PBEsol run on Mg1 Pd1 Y1 [Pnma, #62], (001) face, 4.3 Å thick film (remark: doubtful) finished: near-Fermi-level density of states (DOS, window half-width ≈ 0.2 eV) = 0.506 states/eV per atom